Simulation summary

Crystal  System  Functional  Work function Φ [eV]
ThCr2Si2-type Co2Si2Sr  (001) face, non-spin-polarized  r²SCAN  1.73